PBEsol run on K2CoTiO4 [Pmm2, no. 25], pressure: 4 GPa (remark: doubtful) finished: magnetic moment per atom = 0.03 Bohr magnetons per atom
r2SCAN run on CaCoSi2O6 [C2/c] finished: magnetic moment per atom = 0.30 Bohr magnetons per atom
PW91 run on Co4FePt3 [I4/mmm] finished: magnetic moment per atom = 1.35 Bohr magnetons per atom
rVV10 run on FeNiS2 [Fd-3m, no. 227] finished: magnetic moment per atom = 0.55 Bohr magnetons per atom
LDA run on Ti2TaCo3 [P4/mmm], on the lattice of Ti2TaRu3 (remark: doubtful) finished: magnetic moment per atom = 0.04 Bohr magnetons per atom
PW91 run on Ru2Co3Ni3 [P-4m2, no. 115] finished: magnetic moment per atom = 0.72 Bohr magnetons per atom
PBE run on CuFeCr4S8 [F-43m, no. 216] (remark: not the ground state) finished: magnetic moment per atom = 1.07 Bohr magnetons per atom; vs lab value: Fe0.5Cu0.5Cr2S4 (alloy, cation-ordered spinel, F-43m): saturation moment per atom 0.247 μB (298 K, room temperature, not low-temperature saturation, vibrating sample magnetometer)
PBE run on AgCuMn2Sb2 [P-4m2, no. 115], biaxially strained by +1.5% in the (001) plane finished: magnetic moment per atom = 0.00 Bohr magnetons per atom
PBE run on W2CrN3 [P-6m2, no. 187], constrained to the W2MoN3 lattice finished: magnetic moment per atom = 0.40 Bohr magnetons per atom
PBE run on LaNdO3 [P3m1], +1% biaxial strain in the (0001) plane finished: magnetic moment per atom = 0.60 Bohr magnetons per atom
PBE run on NiSnO2Cl2, sheet, +1.5% uniaxial strain along a shortest lattice vector (remark: doubtful: the k-mesh, or the interpolation on it, may be too coarse) finished: magnetic moment per atom = 0.34 Bohr magnetons per atom
PBE run on AuBiCr2O6 [Pmm2, no. 25] finished: magnetic moment per atom = 0.40 Bohr magnetons per atom
LDA run on IrFeCoSi [F-43m, no. 216] finished: magnetic moment per atom = 1.04 Bohr magnetons per atom
LDA run on PbMnTe2 [C2/m], on the lattice of CaMnTe2 finished: magnetic moment per atom = 0.00 Bohr magnetons per atom
PBE run on Fe7Co4Mn3 [P4/mmm] finished: magnetic moment per atom = 2.03 Bohr magnetons per atom
PBE run on GeCr2O4 [Fd-3m, no. 227] (remark: not the ground state) finished: magnetic moment per atom = 0.86 Bohr magnetons per atom
r2SCAN run on FeCo2Ni [P4/mmm] finished: magnetic moment per atom = 1.78 Bohr magnetons per atom
WC run on MnFePt3Ni3 [P-4m2, no. 115] finished: magnetic moment per atom = 1.19 Bohr magnetons per atom
PBEsol run on MnCr2O4 [F-43m], -2% biaxial strain in the (001) plane finished: magnetic moment per atom = 0.86 Bohr magnetons per atom; vs lab value: unstrained MnCr2O4 (phase not stated): saturation moment per atom 0.171 μB (4.2 K, measured at 10 kOe)
mBJ run on FePO3 [R3m, no. 160] finished: magnetic moment per atom = 0.00 Bohr magnetons per atom
PBE run on CoPb2TeO6 [Fm-3m] (remark: not the ground state) finished: magnetic moment per atom = 0.30 Bohr magnetons per atom
SCAN run on antiperovskite Mn3AlN [Pm-3m, no. 221] finished: magnetic moment per atom = 1.85 Bohr magnetons per atom
PBE run on Ti3FeCo8 [P6_3mc, no. 186] finished: magnetic moment per atom = 0.78 Bohr magnetons per atom
PBE run on CoNi2Cu [R3m] finished: magnetic moment per atom = 0.68 Bohr magnetons per atom
PBE+U run on Ni4CrGeO8 [F-43m, no. 216] finished: magnetic moment per atom = 0.43 Bohr magnetons per atom
PBE+D3(BJ) run on ZrV2SSe5 [P3m1, no. 156] finished: magnetic moment per atom = 0.22 Bohr magnetons per atom
PBEsol run on PtCrO2 [R-3m, no. 166] (remark: not the ground state) finished: magnetic moment per atom = 0.74 Bohr magnetons per atom
HSE06 run on Mn2P2O7 [P2_1/c, no. 14], biaxially strained by -0.8% in the (001) plane (remark: not the ground state) finished: magnetic moment per atom = 0.91 Bohr magnetons per atom
PBE+U run on Ag5Cr2Ni5O12 [C2, no. 5] finished: magnetic moment per atom = 0.29 Bohr magnetons per atom
PBEsol run on hcp Er (remark: not the ground state) finished: magnetic moment per atom = 2.24 Bohr magnetons per atom; vs lab value: saturation moment per atom 9.1 μB
LDA (VWN) run on GdRuNiSi2 [I-4m2, no. 119], under uniaxial strain of +1.5% in the [001] direction finished: magnetic moment per atom = 1.41 Bohr magnetons per atom
r2SCAN run on ilmenite-type MnSnO3 [R-3], -2.25% biaxial strain in the (0001) plane, other dimensions held finished: magnetic moment per atom = 0.00 Bohr magnetons per atom